DFT results

With r²SCAN+rVV10, we obtain for a gain peak (mostly the O-H stretch of weakly hydrogen-bonded OH bonded to Si) in the infrared difference spectrum (after less before, reacting groups only, field normal to the surface, 20 cm-1 line width) of the step Y-O-H* + HfCl4 → Y-O-HfCl3* + HCl (earlier: YCp3 binds at O-H and loses Cp as CpH, then H2O replaces the grafted group's Cp with OH, releasing CpH (twice)) on hydroxylated α-cristobalite SiO2(101) (single silanols, 4.9 OH/nm²) (1.6 nm² supercell) (remark: not checked against measurements; one OH had gained or lost an atom beforehand, which the equation doesn't show; noisy force constants; the product may have lower forms) an IR intensity gained per cell (single-line equivalent at equal height) of 110 km/mol. Calculations on a gain peak (mostly the C-O stretch of O bonded to C and Ru; the lower in wavenumber of 2 such) in the infrared difference spectrum (after less before, reacting groups only, field normal to the surface, 20 cm-1 line width) of the step W(CO)6 → W(CO)5* + CO* on bare ruthenium (0001) substrate (1.0 nm² supercell) with r²SCAN+rVV10 (remark: not checked against measurements; the product may have lower forms) yield an IR intensity gained per cell (single-line equivalent at equal height) of 2.8 km/mol. With r²SCAN+rVV10, we obtain for a gain peak (mostly the symmetric C-H stretch of CH3 bonded to Al) in the infrared difference spectrum (after less before, reacting groups only, field normal to the surface, 20 cm-1 line width) of the step O-H* + AlMe3 → O-AlMe2* + CH4 on amorphous InGaZnO4 with 6.9 OH per nm² (1.2 nm² cell) (remark: not checked against measurements; one small patch, and a learned potential made the glass; the product may have lower forms) an IR intensity gained per cell (single-line equivalent at equal height) of 5.5 km/mol. Calculations on a gain peak (mostly the Si-H stretch of SiH bonded to Ge and two Si) in the infrared difference spectrum (after less before, reacting groups only, field normal to the surface, 20 cm-1 line width) of the step SiH2Cl* → SiH* + HCl(g) (at two bonded surface atoms (Ge-SiH2Cl and Ge-H)) on otherwise H-covered Si(110) (1.3 nm² cell) with r²SCAN+rVV10 (remark: not checked against measurements; the product may have lower forms) yield an IR intensity gained per cell (single-line equivalent at equal height) of 3.9 km/mol. With r²SCAN+rVV10, we obtain for a gain peak (mostly the antisymmetric N-C stretch of CH3 bonded to N) in the infrared difference spectrum (after less before, reacting groups only, field normal to the surface, 20 cm-1 line width) of the step O-H* + Hf(NMe2)4 → O-Hf(NMe2)3* + HNMe2 on β-Si3N4(0001) surface terminated with 6.0 OH and 6.0 NH per nm² (1.5 nm² supercell) (remark: not checked against measurements; the product may have lower forms) an IR intensity gained per cell (single-line equivalent at equal height) of 23 km/mol. Calculations on a gain peak (mostly the rock of CH3 bonded to N; the higher in wavenumber of 2 such) in the infrared difference spectrum (after less before, reacting groups only, field normal to the surface, 20 cm-1 line width) of the step SiMe3(NMe2) → SiMe3* + NMe2* on bare aluminum (111) substrate (1.1 nm² supercell) with r²SCAN+rVV10 (remark: not checked against measurements; the product may have lower forms) yield an IR intensity gained per cell (single-line equivalent at equal height) of 3.6 km/mol. Calculations on a gain peak (mostly the symmetric Si-H stretch of SiH2 bonded to two Si) in the infrared difference spectrum (after less before, reacting groups only, field normal to the surface, 20 cm-1 line width) of the step Si2H6(g) → Si2H5* + H* (at the two atoms of one dimer (bare Si and bare Si)) on clean Si0.5Ge0.5(001)(2×1) (2.5 nm² supercell) with r²SCAN+rVV10 (remark: not checked against measurements; the product may have lower forms) yield an IR intensity gained per cell (single-line equivalent at equal height) of 19 km/mol. With r²SCAN+rVV10, we obtain for a gain peak (mostly the antisymmetric C-H stretch of CH3 bonded to N; the lower in wavenumber of 2 such) in the infrared difference spectrum (after less before, reacting groups only, field normal to the surface, 20 cm-1 line width) of the step C-H* + Hf(NMe2)4 → C-Hf(NMe2)3* + HNMe2 on diamond C(111):H surface (one H per top-layer C) (0.9 nm² supercell) (remark: not checked against measurements; the product may have lower forms) an IR intensity gained per cell (single-line equivalent at equal height) of 150 km/mol.